DFT results

Task: estimate the rVV10 result for YHBrI [P63mc] (+2% uniaxial strain along [0001], other dimensions held).
Answer: calculated smallest direct gap 3.245 eV

Task: estimate the rVV10 result for monoclinic ordered HfS1.5Se0.5 [Pm, #6] (-1.5% equibiaxial strain in (100)).
Answer: energy relative to the unstrained cell 5.184 meV/atom and mean in-plane stress, positive in tension -2.407 GPa